Simulation summary

* ErCuPb (P63mc): HISS net magnetic moment 1.01 μB/atom
* Br1 Cr1 Se1 (Pmmn), sheet, 2 layers: rVV10 net magnetic moment 1.00 μB/atom
* KOsOBr4 (C2/m): r²SCAN+rVV10 net magnetic moment 0.14 μB/atom
* CoFe (Pm-3m), (110) surface, 7.9 Å film: HSE net magnetic moment 2.48 μB/atom
* Co2 Ni1 Pt1 (I4/mmm), (1 0 0) surface plane, 7.2 Å film: GGA-PBEsol net magnetic moment 1.19 μB/atom
* B1 Co1 Fe1 (Ima2): r²SCAN net magnetic moment 1.23 μB/atom
* Co2 Fe3 Ni3 (P4mm), (1 1 0) surface plane, 8.6 Å film: r²SCAN net magnetic moment 1.87 μB/atom
* Co1 Ir3 (P-6m2): r²SCAN net magnetic moment 0.65 μB/atom